## Sc3TiN4 (Cmmm), neutral Sc vacancy (site 2 of 2), 32-atom cell
DFT-PBEsol results
density of states within about 0.4 eV of the Fermi energy: 0.093 states/eV per atom

## orthorhombic ordered RuCl2.5I0.5 (Amm2), Pt_{Ru}, 1 in 8
rVV10 results
density of states within about 0.4 eV of the Fermi energy: 0.696 states/eV per atom

## tetragonal Ga3In4Sr (P4/mmm)
BEEF-vdW results
density of states within about 0.4 eV of the Fermi energy: 0.354 states/eV per atom

## trigonal SnInSb (P3m1)
r²SCAN-L results
density of states within about 0.4 eV of the Fermi energy: 0.398 states/eV per atom